Simulation summary

When Pb2SnTiO6 (P4mm) is calculated with DFT-PBEsol, the volume per atom is 13.2 Å^3/atom.